Calculated properties

* gallium nitride (GaN), Ca-Ge pair (Ca<sub>Ga</sub>–Ge<sub>Ga</sub>), charge +1, spin 1/2, about C1 symmetry, nucleus: Ca with 4 N at 2.19 to 2.27 Å, part of the defect, 2.25 Å from the atom with the most spin: r²SCAN on HSE06 geometries (remark: the isotropic part lacks core polarization) isotropic ⁴³Ca hyperfine coupling a -4.66 MHz, axial ⁴³Ca hyperfine coupling b (A∥ = a + 2b) -6.54 MHz